Compound  Case  Theory  Remark  Excess stress per surface in the direction of the 7.11 Å cell edge (positive values tensile) [N/m]  Excess stress per surface transverse to the 7.11 Å cell edge (positive values tensile) [N/m]  Absolute off-diagonal in-plane component of the excess stress tensor per face, with one axis along the 7.11 Å cell edge [N/m]
isolated slab with 3 metal-atom layers built from bulk ferroelectric Pca21 HfO2 in the (111) orientation  polar axis c, with 4 H2O taken up on each face per 45 Å² cell  r2SCAN+rVV10  not checked against measurements; includes the effect of the field from its faces' net charge  -0.65  -0.31  0.40